Computed values

Sb2Te2S [R-3m], (0001) surface, ending in Te over Sb; r2SCAN+rVV10; energy per unit area to cleave the crystal 20.1 meV/Å^2; direction-averaged surface stress (tensile positive) 0.1 N/m
C4H6CdClN3O3S [P-1], (10-1) surface, ending in O (out of OH) over H (out of HS), S (out of HS), CO2H, H (out of OH) and C; r2SCAN+rVV10; energy per unit area to cleave the crystal 38.7 meV/Å^2; E<sub>SS</sub> − E<sub>V</sub> (filled surface states) 0.41 eV; direction-averaged surface stress (tensile positive) 0.1 N/m
InTeCl(100) slab [P2<sub>1</sub>/c], outermost layer TeCl, subsurface In; r2SCAN+rVV10; energy per unit area to cleave the crystal 22.7 meV/Å^2; direction-averaged surface stress (tensile positive) 0.1 N/m
MoO(HSO<sub>4</sub>)(SO<sub>4</sub>) [P2<sub>1</sub>/c], (100) surface, outermost layer O, subsurface O and S; r2SCAN+U+rVV10; energy per unit area to cleave the crystal 20.9 meV/Å^2; direction-averaged surface stress (tensile positive) 0.4 N/m
ScSe<sub>2</sub>(010) slab [P-1], outermost layer Se, subsurface Se and Sc; r2SCAN+rVV10; energy per unit area to cleave the crystal 22.7 meV/Å^2; direction-averaged surface stress (tensile positive) 0.1 N/m
PtSe2 [R-3m], (0001) surface, ending in Se over Pt; r2SCAN+rVV10; energy per unit area to cleave the crystal 21.8 meV/Å^2; direction-averaged surface stress (tensile positive) 0.1 N/m